Simulation summary

PtHf3Se8 (P1), -3% biaxial strain in the (001) plane by r2SCAN+D3(BJ) => energy relative to the unstrained cell 12.85 meV/atom, mean in-plane stress, positive in tension -2.872 GPa
L10 CuAu, -1.5% biaxial strain in the (100) plane by EAM (force field) => energy relative to the unstrained cell 5.582 meV/atom, mean in-plane stress, positive in tension -4.186 GPa
Al4CuRu (P4/mmm), +2.25% biaxial strain in the (001) plane by r2SCAN (remark: doubtful) => energy relative to the unstrained cell 8.274 meV/atom
ordered SrSi0.5Ge0.5H6 (R-3m), +1.2% biaxial strain in the (0001) plane by PBEsol => energy relative to the unstrained cell 0.654 meV/atom, mean in-plane stress, positive in tension 1.144 GPa
Al2Pd2La (P4/nmm), +1.5% biaxial strain in the (001) plane by optB88-vdW => energy relative to the unstrained cell 1.600 meV/atom, mean in-plane stress, positive in tension 1.183 GPa
PdSiTe (Pca21), +1% biaxial strain in the (100) plane by SevenNet-l3i5 (machine-learned potential) => energy relative to the unstrained cell 1.026 meV/atom, mean in-plane stress, positive in tension 0.767 GPa
IrAsTe (Pca21), -2.25% uniaxial strain along [010], other dimensions held by PET-MAD-S 1.6 (machine-learned potential) => energy relative to the unstrained cell 8.379 meV/atom, uniaxial stress, positive in tension -6.180 GPa
ZnTa2O6 (C2), -2.4% biaxial strain in the (001) plane by PET-MAD-S 1.6 (machine-learned potential) => energy relative to the unstrained cell 10.53 meV/atom, mean in-plane stress, positive in tension -5.600 GPa